Simulation summary

Task: estimate the PBEsol ΔSCF on r2SCAN+rVV10 geometries result for a surface Co atom (bonded to 9 Co, and to Ge of the adsorbate; level with the adsorbate-free surface's top heavy atom; one of 2 alike) beside reacted GeCl4 (split into Ge (on Co) and 4 × Cl (on Co)) on clean Co(0001) surface (coverage 1.19 per nm²) (remark: its lab check passed, but had no case like this; its calibration, in a metal, may not carry over; other products may be lower; about the mean of a spin-split line).
Answer: Co 2p3/2 BE (vs. EF, one-point calibration to experiment) 778.22 eV

Task: estimate the PBEsol ΔSCF on r2SCAN+rVV10 geometries result for a Co atom (bonded to 3 C, and to 2 Si and 2 Ni of the surface) of intact adsorbed CoCp(CO)2 on clean (010)-oriented NiSi surface (Pnma convention, b shorter than a and c) (coverage 0.89 per nm²) (remark: its lab check passed, but had no case like this; the thin slab distorts; the surface is metastable, as it has a lower form; partly dissociated, with a bond stretched by over 18%; its calibration, in a metal, may not carry over; less sure for a transition metal in a compound).
Answer: Co 2p3/2 BE (vs. EF, one-point calibration to experiment) 779.01 eV